Simulation summary

Within PET-OMat-S+D3(BJ) (machine-learned potential), zinc blende MgSe ((001)-plane biaxial strain: +1.6%, cell clamped out of plane) is found to have an energy relative to the unstrained cell of 4.124 meV/atom and a mean in-plane stress, positive in tension of 1.541 GPa. NaGeO₆I (P312, No. 149) ((0001) biaxial strain, ε = -2%) was studied in PET-OMat-S (machine-learned potential), where its volume equals 13 Å³/atom. Cu₂BaSiTe₃Se (Cm, No. 8) was studied in rev-vdW-DF2, where its energy of formation equals -0.5 eV/atom. CoBi2O6 (P-31m) (+2.4% uniaxial strain along [0001], other dimensions held) was studied in PBEsol+DMFT, where its largest lasting moment of a d shell in the paramagnet equals 2.838 μB and its largest instantaneous moment of a d shell equals 2.876 μB. ZnAuHf (P6̄m2, No. 187) was studied in HSE (remark: doubtful: it includes the strain energy of another functional's geometry), where its energy of formation equals -0.4 eV/atom. Within r²SCAN+D3(BJ), AgCuSrSiSSe₃ (P1, No. 1) is found to have a computed band gap of 1.1 eV. Ga₂Cu₂ZrY (P6̄m2, No. 187) was studied in GGA-PBEsol, where its bulk modulus equals 105 GPa. Li3BaSr2P3 (R32) was studied in PET-OMat-S+D3(BJ) (machine-learned potential), where its energy of formation equals -0.9 eV/atom. Ge5SSe3Te (R3m) (at 3 GPa) was studied in HSE, where its computed band gap equals 0.6 eV. Within r²SCAN, Al₂ZnSrO₅ (C2, No. 5) is found to have a lowest optical phonon at the zone centre (negative if imaginary) of 31.26 cm⁻¹, a mean electronic relative permittivity of 3.318 and a long-wavelength refractive index (mean over directions) of 1.822. Within r²SCAN, Al₂InScO₆ (P3̄m1, No. 164) is found to have a computed smallest direct gap of 3.808 eV. BiSnCu (F4̄3m, No. 216) was studied in M06-SX, where its computed band gap equals 0.0 eV. Al₂InSbAs₂ (Immm, No. 71) was studied in DFT-LDA, where its lowest optical phonon at the zone centre (negative if imaginary) equals -104.9 cm⁻¹. ordered Mg₀.₅Hg₀.₅S₀.₇₅Se₀.₂₅ (R3m, No. 160) ((112̄0) biaxial strain, ε = -3%) was studied in GGA-PBEsol (remark: without LO-TO splitting), where its top optical phonon equals 362 cm-1. Within r²SCAN, Rb2NaRhI4Br2 (C2/m) (at 4 GPa) is found to have a lattice constant a of 12.69 Å, a lattice constant b of 7.458 Å, a lattice constant c of 6.660 Å, a density of 5.203 g/cm³, a mean distance to the nearest neighbour of 2.736 Å and a shortest distance from Rb to its first shell of neighbours of 3.244 Å. Within r²SCAN, Sr3PCl3 (Pm-3m) (remark: without LO-TO splitting) is found to have a top optical phonon of 230 cm-1.